{"compound": "clean (110) facet of Mo", "system": "reaction MoO2Cl2 → MoOCl2* + O* at a full inhibitor layer of hexanethiol (bound by HexSH → C6H13* + S* + ½ H2; 2.6 per nm²), 1.54 nm² supercell, gas pressure 10 Pa", "method": "transition-state theory on optB88-vdW//r2SCAN+rVV10", "remark": "not checked against measurements; from a constrained structure, not a true saddle; other bonds change too; the inhibitors move aside, over an unknown barrier; with estimated vibrations", "log10 of the surface reaction rate constant relative to the adsorbed state, k in s⁻¹, T = 400 °C": 13.1, "log10 of the reverse rate constant in s⁻¹ at 400 °C": 12.2, "lg(r_f / s⁻¹) per site, reverse reaction excluded, T = 400 °C": 4.2}
{"compound": "amorphous Al2O3 with 7.2 OH per nm²", "system": "reaction O-H* + Ru(dmbd)(CO)3 → O-Ru(CO)3(dmbd·H)* (Ru(dmbd)(CO)3 = tricarbonyl(2,3-dimethylbutadiene)ruthenium), 1.11 nm² cell, gas at 10 Pa", "method": "transition-state theory on rev-vdW-DF2//r2SCAN+rVV10", "remark": "this method missed its lab check on sticking probabilities; a lower path may exist; one patch of a glass that a learned potential made; the slab has a lower form; with estimated vibrations", "log10 of the surface reaction rate constant relative to the adsorbed state, k in s⁻¹, T = 250 °C": 0.8}
{"compound": "clean (110) facet of W", "system": "reaction HfCp(NMe2)3 → Hf(C5H5)(NMe2)2* + NMe2* (HfCp(NMe2)3 = (cyclopentadienyl)tris(dimethylamido)hafnium) at a full inhibitor layer of methanethiol (bound by MeSH → CH3S* + ½ H2; 8.1 per nm²), less one molecule per cell,, 1.48 nm² supercell, gas pressure 10 Pa", "method": "transition-state theory on optB88-vdW//r2SCAN+rVV10", "remark": "not checked against measurements; from a constrained structure, not a true saddle; the reference layer relaxed to a lower form; with estimated vibrations", "log10 of the surface reaction rate constant relative to the adsorbed state, k in s⁻¹, T = 250 °C": -39.3}
{"compound": "amorphous Ta2O5 with 4.7 OH per nm²", "system": "reaction O-H* + Ru(EtCp)2 → O-Ru(EtCp)* + EtCpH (Ru(EtCp)2 = bis(ethylcyclopentadienyl)ruthenium) at a full inhibitor layer of butylphosphonic acid (bound by BuPO3H2 + OH* → PC4H10O3* + H2O; 4.7 per nm²), less one molecule per cell,, 1.27 nm² cell, gas at 10 Pa", "method": "transition-state theory on HSE06-D3(BJ)//r2SCAN+rVV10", "remark": "not checked against measurements; from a constrained structure, not a true saddle; one patch of a glass that a learned potential made; the reference layer relaxed to a lower form; the slab has a lower form; with estimated vibrations", "log10 of the surface reaction rate constant relative to the adsorbed state, k in s⁻¹, T = 250 °C": -18.9}
{"compound": "amorphous HfO2 with 6.7 OH per nm²", "system": "reaction O-[C3H9Si]* + HfCl4 → O-HfCl3* + [C3H9Si]Cl at a full inhibitor layer of (dimethylamino)trimethylsilane (bound by SiMe3(NMe2) + H* → SiC3H9* + C2H7N; 2.5 per nm²), less one molecule per cell,, 1.19 nm² cell, gas at 10 Pa", "method": "transition-state theory on optB88-vdW//r2SCAN+rVV10", "remark": "not checked against measurements; one patch of a glass that a learned potential made; with estimated vibrations", "log10 of the surface reaction rate constant relative to the adsorbed state, k in s⁻¹, T = 250 °C": -9.0}
{"compound": "methylated a-SiO2 (SiOCH model) with 2.8 Si-CH3 and 1.4 OH per nm²", "system": "reaction O-[C3H9Si]* + Ru(acac)2(CO)2 → O-Ru(acac)(CO)2* + [C3H9Si]acac (Ru(acac)2(CO)2 = bis(acetylacetonato)dicarbonylruthenium) at a full inhibitor layer of (dimethylamino)trimethylsilane (bound by SiMe3(NMe2) + H* → SiC3H9* + C2H7N; 0.7 per nm²), 1.45 nm² supercell, gas pressure 10 Pa", "method": "transition-state theory on ωB97M-V//r2SCAN+rVV10", "remark": "not checked against measurements; one patch of a glass that a learned potential made; the slab may have a lower form; with estimated vibrations", "log10 of the surface reaction rate constant relative to the adsorbed state, k in s⁻¹, T = 250 °C": -18.6}
{"compound": "Ge(100)-(2×1), with one H on each dimer atom", "system": "reaction Ge-H* + SiH3Cl → Ge-SiH3* + HCl, 1.28 nm² cell, gas at 10 Pa", "method": "transition-state theory on rev-vdW-DF2//r2SCAN+rVV10", "remark": "this method missed its lab check on sticking probabilities; with estimated vibrations", "log10 of the surface reaction rate constant relative to the adsorbed state, k in s⁻¹, T = 250 °C": -1.6}
{"compound": "bare TiN(100)", "system": "reaction [C5H4N]* + MoO2Cl2 → Cl* + [C5H4N]MoO2Cl* at a full inhibitor layer of pyridine (bound by pyridine → C5H4N* + ½ H2; 4.5 per nm²), 1.78 nm² cell, gas at 10 Pa", "method": "transition-state theory on optB88-vdW//r2SCAN+rVV10", "remark": "not checked against measurements; from a constrained structure, not a true saddle; the adsorbed precursor is ionized, so this holds only at about one per cell; the top may be a constrained point on the way into the layer; with estimated vibrations", "log10 of the surface reaction rate constant relative to the adsorbed state, k in s⁻¹, T = 400 °C": -4.9}
{"compound": "clean (0001) facet of Ru", "system": "reaction HfCl4 → HfCl3* + Cl* at a full inhibitor layer of benzaldehyde (bound by benzaldehyde → C7H5O* + ½ H2; 2.5 per nm²), 1.57 nm² supercell, gas pressure 10 Pa", "method": "transition-state theory on optB88-vdW//r2SCAN+rVV10", "remark": "not checked against measurements; the inhibitors move aside, over an unknown barrier; with estimated vibrations", "log10 of the surface reaction rate constant relative to the adsorbed state, k in s⁻¹, T = 250 °C": 0.6}
{"compound": "Si(100)-(2×1), with one H on each dimer atom", "system": "reaction Si-H* + Hf(MeCp)2Me2 → Si-Me* + HfH(MeCp)2Me (Hf(MeCp)2Me2 = dimethylbis(methylcyclopentadienyl)hafnium), 1.18 nm² cell, gas at 10 Pa", "method": "transition-state theory on rev-vdW-DF2//r2SCAN+rVV10", "remark": "this method missed its lab check on sticking probabilities; crowded by its periodic images; with estimated vibrations", "log10 of the surface reaction rate constant relative to the adsorbed state, k in s⁻¹, T = 250 °C": 0.5}
{"compound": "bare Cu(111)", "system": "reaction [I]* + Hf(NMe2)4 → NMe2* + [I]Hf(NMe2)3 (Hf(NMe2)4 = tetrakis(dimethylamido)hafnium) at a full inhibitor layer of iodoethane (bound by EtI → C2H5* + I*; 2.7 per nm²), 1.48 nm² cell, gas at 10 Pa", "method": "transition-state theory on optB88-vdW//r2SCAN+rVV10", "remark": "not checked against measurements; from a constrained structure, not a true saddle; with estimated vibrations", "log10 of the surface reaction rate constant relative to the adsorbed state, k in s⁻¹, T = 250 °C": -4.7}
{"compound": "amorphous Si3N4, surface groups: 4.3 NH2/nm² + 4.3 NH/nm²", "system": "reaction N-H* + MoCl5 → N-MoCl4* + HCl at a full inhibitor layer of octylphosphonic acid (bound by OctPO3H2 + NH2* → PC8H18O3* + NH3; 4.3 per nm²), less one molecule per cell,, 1.16 nm² supercell, gas pressure 10 Pa", "method": "transition-state theory on optB88-vdW//r2SCAN+rVV10", "remark": "not checked against measurements; a higher saddle may lie on the way; from a constrained structure, not a true saddle; its edge-sharing tetrahedra may be unusually reactive; one patch of a glass that a learned potential made; the reference layer relaxed to a lower form; the slab has a lower form; with estimated vibrations", "log10 of the surface reaction rate constant relative to the adsorbed state, k in s⁻¹, T = 400 °C": -16.0}
{"compound": "native oxide of Co metal (wurtzite CoO(0001) model, 5.7 bridging OH groups per nm²)", "system": "reaction MoCl5 → MoCl4* + Cl* at a full inhibitor layer of butanethiol (bound by BuSH + OH* → C4H9S* + H2O; 5.7 per nm²), 1.40 nm² supercell, gas pressure 10 Pa", "method": "transition-state theory on optB88-vdW//r2SCAN+rVV10", "remark": "not checked against measurements; a higher saddle may lie on the way; a surface atom is drawn up, over an unknown barrier; from a constrained structure, not a true saddle; its electronic state is in doubt; the top may be a constrained point on the way into the layer; this method nearly closes the oxide's gap; with estimated vibrations", "log10 of the surface reaction rate constant relative to the adsorbed state, k in s⁻¹, T = 400 °C": -5.8}
{"compound": "amorphous WO3 with an OH density of 4.1 nm⁻², as a model of native W oxide", "system": "reaction [C2H3O2]* + HfCl4 → Cl* + [C2H3O2]HfCl3 at a full inhibitor layer of acetic acid (bound by AcOH + OH* → C2H3O2* + H2O; 3.4 per nm²), 1.46 nm² supercell, gas pressure 10 Pa", "method": "transition-state theory on ωB97M-V//r2SCAN+rVV10", "remark": "not checked against measurements; an unconfirmed saddle; one patch of a glass that a learned potential made; with estimated vibrations", "log10 of the surface reaction rate constant relative to the adsorbed state, k in s⁻¹, T = 250 °C": -6.2}
{"compound": "Cu native-oxide surrogate, Cu2O(100) with 5.6 bridging OH per square nanometer", "system": "reaction O-H* + HfCp2Cl2 → O-Hf(C5H5)Cl2* + CpH (HfCp2Cl2 = dichlorobis(cyclopentadienyl)hafnium), 1.43 nm² supercell, gas pressure 10 Pa", "method": "transition-state theory on rev-vdW-DF2//r2SCAN+rVV10", "remark": "this method missed its lab check on sticking probabilities; with estimated vibrations", "log10 of the surface reaction rate constant relative to the adsorbed state, k in s⁻¹, T = 250 °C": 1.6}